orthorhombic BaSeBr [Immm], with the lattice vectors of BaSeI by DFT (PBEsol) → static dielectric constant κ 9.7
tetragonal GaNbO$_{4}$ [I$\bar{4}$m2] by DFT (PBEsol) → static dielectric constant κ 27.9
lithium niobate-type MgTiO$_{3}$, +2% biaxial strain parallel to (10$\bar{1}$0) by DFT (PBEsol) → static dielectric constant κ 23.2; vs expt.: unstrained MgTiO3 (R-3): static permittivity = 16 (ceramic, at 1 MHz)
tetragonal ScCuSe$_{2}$ [P$\bar{4}$2$_{1}$m], with the lattice vectors of ScCuS$_{2}$ by GAM (remark: doubtful) → static dielectric constant κ 24.1
tetragonal Ba$_{2}$MgS$_{2}$Br$_{2}$ [I4/mmm], -2% biaxial strain parallel to (100) by r2SCAN meta-GGA → static dielectric constant κ 12.0
cubic KRbAgRhF$_{6}$ [F$\bar{4}$3m] by DFT (PBEsol) → static dielectric constant κ 14.9
tetragonal LiCuAl$_{2}$Te$_{4}$ [I$\bar{4}$] by DFT (PBEsol) → static dielectric constant κ 9.9
monoclinic NaC$_{2}$S$_{2}$ [C2/m] by DFT (PBEsol) (remark: doubtful) → static dielectric constant κ 8.3
monoclinic LaYTa$_{2}$O$_{8}$ [P2], +2.4% biaxial strain parallel to (001) by DFT (PBEsol) → static dielectric constant κ 22.6
fluorite CeO$_{2}$ by r2SCAN meta-GGA → static dielectric constant κ 28.5; vs expt.: static permittivity = 21
Al2Se5 [I4/m], +2% uniaxial strain along [100], other dimensions held by r2SCAN meta-GGA → static dielectric constant κ 24.9
trigonal BaSrCa$_{2}$O$_{2}$Te$_{2}$ [P3m1], +1.2% biaxial strain parallel to (0001) by r2SCAN+D4 → static dielectric constant κ 12.5
cubic BaSrAuBi [F$\bar{4}$3m] by DFT (PBEsol) (remark: doubtful) → static dielectric constant κ 40.1
monoclinic La$_{3}$YSe$_{8}$ [Cm] by DFT (PBEsol) → static dielectric constant κ 21.0
cubic Sr$_{2}$AlTaO$_{6}$ [Fm$\bar{3}$m], with the lattice vectors of Ba$_{2}$AlTaO$_{6}$ by DFT (PBEsol) → static dielectric constant κ 39.8; vs expt.: unstrained Sr(Al0.5Ta0.5)O3 (cubic, Fm-3m): static permittivity = 11.78 (ordered)
monoclinic ZrTi$_{2}$O$_{6}$ [Cm] by r2SCAN meta-GGA → static dielectric constant κ 34.2
trigonal NaLi$_{2}$ScP$_{2}$ [P$\bar{3}$m1] by r2SCAN meta-GGA → static dielectric constant κ 38.4
scheelite-type ScVO$_{4}$ [I4$_{1}$/a], -0.75% biaxial strain parallel to (001) by DFT (PBEsol) → static dielectric constant κ 22.3
orthorhombic HfSnO$_{4}$ [Cmmm] by DFT (PBEsol) → static dielectric constant κ 17.9
Ga7P3As4 [R3m] by DFT (PBEsol) (remark: doubtful) → static dielectric constant κ 14.3
tetragonal Cs$_{2}$MgH$_{4}$ [I4/mmm], +1.2% biaxial strain parallel to (100) by r2SCAN meta-GGA → static dielectric constant κ 9.5
orthorhombic BaO$_{3}$ [Aea2] by DFT (PBEsol) → static dielectric constant κ 10.2
cubic BeO$_{2}$ [Pa$\bar{3}$], +2% biaxial strain parallel to (001) by r2SCAN+D3(BJ)-ATM → static dielectric constant κ 19.6
monoclinic Cu2SiS3 [Cc], +2.4% uniaxial strain along [001] by r2SCAN meta-GGA → static dielectric constant κ 10.1
monoclinic K$_{4}$SnPbSe$_{2}$Te$_{2}$ [Pm] by r2SCAN meta-GGA → static dielectric constant κ 10.1
orthorhombic NaAlH$_{4}$ [Cmcm], with the lattice vectors of NaGaH$_{4}$ by GAM → static dielectric constant κ 7.5
monoclinic Ra$_{2}$LuBiO$_{6}$ [C2/m], with the lattice vectors of Ra$_{2}$LaBiO$_{6}$ by DFT (PBEsol) (remark: doubtful) → static dielectric constant κ 51.8
CaBr4 [P-1] by DFT (PBEsol) → static dielectric constant κ 12.2
chalcopyrite MgSiP$_{2}$, uniaxial strain ε = +2% along [110] by DFT (PBEsol) (remark: doubtful) → static dielectric constant κ 11.7
SnZrCl6 [R-3] by SOGGA → static dielectric constant κ 36.3
KCN [Pmmn] by DFT (PBEsol) → static dielectric constant κ 4.9; vs expt.: KCN (cubic, Fm-3m): static permittivity = 6.2 (at 2 MHz)
Y3ScS8 [P1] by DFT (PBEsol) → static dielectric constant κ 13.0